First-principles data

- Co(0001), with a full layer of H in fcc hollows versus amorphous HfO2 with 6.7 OH per nm², initial uptake of MoO2Cl2 with no inhibitor, precursor at 10 Pa: transition-state theory on rev-vdW-DF2//r²SCAN+rVV10 (no better than guessing on published processes) (remark: this method missed its lab check on sticking probabilities; first steps on ideal surfaces, not a film's selectivity; one patch of a glass that a learned potential made; the limits are for a further step that takes 1 s or no time; this approach missed its lab check on selectivity) lower limit of log10 of the uptake rate on H-covered Co over that on HfO2 (250 °C) -26.6, lower limit of log10 of the uptake rate on H-covered Co over that on HfO2 (400 °C) -24.2, lower limit of log10 of the uptake rate on H-covered Co over that on HfO2 (550 °C) -22.3, upper limit of log10 of the uptake rate on H-covered Co over that on HfO2 (250 °C) -15.2, upper limit of log10 of the uptake rate on H-covered Co over that on HfO2 (400 °C) -12.4, upper limit of log10 of the uptake rate on H-covered Co over that on HfO2 (550 °C) -10.3